Calculated properties

| Formula | Space group | Functional | Elastic stiffness constant C13 [GPa] | Elastic stiffness constant C33 [GPa] | Elastic stiffness constant C44 [GPa] | VRH Poisson's ratio | Polycrystalline longitudinal sound velocity [km/s] | Aggregate shear-wave velocity VS [km/s] |
|---|---|---|---|---|---|---|---|---|
| Be2Hg2ZnTe5 | I-4m2, #119 | PBEsol | 40.72 | 73.91 | 27.94 | 0.308 | 3.457 | 1.822 |